DFT results

| compound | space group | functional | enthalpy of formation [eV/atom] | lab value |
|---|---|---|---|---|
| Ca$_4$Zn$_2$N | #141 | r²SCAN | -0.48 | - |
| Ba$_2$SrUO$_6$ | #148 | r²SCAN | -3.34 | Ba2SrUO6 (perovskite type): formation enthalpy = -3257.3 kJ/mol (298.15 K, solution calorimetry) |
| BaMg$_2$UN$_4$ | #42 | r²SCAN | -0.96 | - |
| BiSb4S8 | F-43m | r2SCAN+rVV10 | -0.18 | - |
| Mg$_2$Co$_5$B$_4$ | #55 | r²SCAN | -0.19 | - |
| Ca$_5$Ga$_6$O$_{14}$ | #36 | HSE | -2.45 | - |
| Zr$_6$ZnO | #2 | r²SCAN | -0.77 | - |
| CoMn2O4 | I41/amd | r²SCAN | -1.85 | - |
| Ba2GaSn3 | Cm | r²SCAN | -0.67 | - |
| BiInS | #12 | vdW-DF-cx | -0.32 | - |
| Th$_5$AsS$_4$ | #71 | r²SCAN | -1.95 | - |
| SrAu$_3$In$_3$ | #59 | r²SCAN | -0.56 | - |